DFT results

Compound & Space group & Method & Result \\
\hline
KBaP & F$\bar{4}$3m & r2SCAN & effective mass of electrons 0.28 m₀ \\
Ba$_2$Mg$_4$PbSn$_3$ & P$\bar{4}$m2 & MS2 & enthalpy of formation -0.51 eV per atom \\